Simulation summary

adsorbed SiH<sub>3</sub>OC(CF<sub>3</sub>)(CHC(CF<sub>3</sub>)(O)) on Cu(111) was studied in detailed balance with unit sticking on rev-vdW-DF2 (remark: this method missed its lab check on binding energies), where its log10 k<sub>des</sub>(200 °C) in s⁻¹ equals 10.5, its log10 k<sub>des</sub>(300 °C) in s⁻¹ equals 11.9 and its log10 k<sub>des</sub>(400 °C) in s⁻¹ equals 12.9.
Within detailed balance with unit sticking on rev-vdW-DF2, Cl* on Si-terminated NbSi<sub>2</sub>(10-12) (* = surface-bound atom) (remark: this method missed its lab check on binding energies) is found to have a log10 k<sub>des</sub>(200 °C) in s⁻¹ of -24.8, a log10 k<sub>des</sub>(300 °C) in s⁻¹ of -17.9 and a log10 k<sub>des</sub>(400 °C) in s⁻¹ of -13.1.
MoF5 adsorbed on Mo(321) was studied in detailed balance with unit sticking on RPBE//rev-vdW-DF2 (remark: the same calculation in rev-vdW-DF2 missed its lab check on binding energies; some starts fell apart, so it may be short-lived), where its log10 k<sub>des</sub>(200 °C) in s⁻¹ equals -15.2, its log10 k<sub>des</sub>(300 °C) in s⁻¹ equals -9.3 and its log10 k<sub>des</sub>(400 °C) in s⁻¹ equals -5.2.
EtCpH adsorbed on Ni/Si-terminated NiSi(111) (EtCpH: 1-ethylcyclopentadiene) was studied in detailed balance with unit sticking on rev-vdW-DF2 (remark: this method missed its lab check on binding energies), where its log10 k<sub>des</sub>(200 °C) in s⁻¹ equals -1.8, its log10 k<sub>des</sub>(300 °C) in s⁻¹ equals 1.9 and its log10 k<sub>des</sub>(400 °C) in s⁻¹ equals 4.4.
Within detailed balance with unit sticking on r2SCAN+rVV10//rev-vdW-DF2, CH<sub>2</sub>C(OH)CHCO adsorbed on the Rh(111) surface (remark: the same calculation in rev-vdW-DF2 missed its lab check on binding energies; the slab's lower magnetic state isn't used) is found to have a log10 k<sub>des</sub>(200 °C) in s⁻¹ of -18.1, a log10 k<sub>des</sub>(300 °C) in s⁻¹ of -11.5 and a log10 k<sub>des</sub>(400 °C) in s⁻¹ of -6.9.
Within detailed balance with unit sticking on rev-vdW-DF2, N<sub>2</sub>H<sub>4</sub> adsorbed on the Ru(10-15) surface (remark: this method missed its lab check on binding energies) is found to have a log10 k<sub>des</sub>(200 °C) in s⁻¹ of -4.1, a log10 k<sub>des</sub>(300 °C) in s⁻¹ of -0.5 and a log10 k<sub>des</sub>(400 °C) in s⁻¹ of 2.0.
Within detailed balance with unit sticking on r2SCAN+rVV10//rev-vdW-DF2, HN(CH3)2 adsorbed on Co(0001) (remark: the same calculation in rev-vdW-DF2 missed its lab check on binding energies) is found to have a log10 k<sub>des</sub>(200 °C) in s⁻¹ of 4.6, a log10 k<sub>des</sub>(300 °C) in s⁻¹ of 6.7 and a log10 k<sub>des</sub>(400 °C) in s⁻¹ of 8.1.
Within detailed balance with unit sticking on r2SCAN+rVV10//rev-vdW-DF2, Zn(C<sub>2</sub>H<sub>5</sub>)F adsorbed on the W(110) surface (remark: the same calculation in rev-vdW-DF2 missed its lab check on binding energies; an adsorbate has partly split) is found to have a log10 k<sub>des</sub>(200 °C) in s⁻¹ of -9.2, a log10 k<sub>des</sub>(300 °C) in s⁻¹ of -4.9 and a log10 k<sub>des</sub>(400 °C) in s⁻¹ of -1.9.
Within detailed balance with unit sticking on r2SCAN+rVV10//rev-vdW-DF2, cyclo[CH(SiH3)CHCHCHCH] adsorbed on Si-terminated Mo3Si(110) (remark: the same calculation in rev-vdW-DF2 missed its lab check on binding energies) is found to have a log10 k<sub>des</sub>(200 °C) in s⁻¹ of -3.5, a log10 k<sub>des</sub>(300 °C) in s⁻¹ of 0.4 and a log10 k<sub>des</sub>(400 °C) in s⁻¹ of 3.2.
Al(CH<sub>2</sub>CHCH<sub>2</sub>)I<sub>2</sub>(ads) on NiAl(110) with Al/Ni termination was studied in detailed balance with unit sticking on optB88-vdW//rev-vdW-DF2 (remark: the same calculation in rev-vdW-DF2 missed its lab check on binding energies; a bond is so stretched that an adsorbate may be little more than its pieces; some starts fell apart, so it may be short-lived), where its log10 k<sub>des</sub>(200 °C) in s⁻¹ equals -5.2, its log10 k<sub>des</sub>(300 °C) in s⁻¹ equals -1.1 and its log10 k<sub>des</sub>(400 °C) in s⁻¹ equals 1.7.
Within detailed balance with unit sticking on RPBE//rev-vdW-DF2, MoO<sub>2</sub>Cl on (110)-oriented tetragonal MoSi<sub>2</sub> with a mixed Mo/Si terminating layer (remark: the same calculation in rev-vdW-DF2 missed its lab check on binding energies) is found to have a log10 k<sub>des</sub>(200 °C) in s⁻¹ of -12.5, a log10 k<sub>des</sub>(300 °C) in s⁻¹ of -7.1 and a log10 k<sub>des</sub>(400 °C) in s⁻¹ of -3.3.
Within detailed balance with unit sticking on optB88-vdW//rev-vdW-DF2, adsorbed CH<sub>3</sub>CHCH<sub>2</sub> on Si-terminated C54-TiSi<sub>2</sub>(111) (remark: the same calculation in rev-vdW-DF2 missed its lab check on binding energies) is found to have a log10 k<sub>des</sub>(200 °C) in s⁻¹ of 10.7, a log10 k<sub>des</sub>(300 °C) in s⁻¹ of 12.0 and a log10 k<sub>des</sub>(400 °C) in s⁻¹ of 12.8.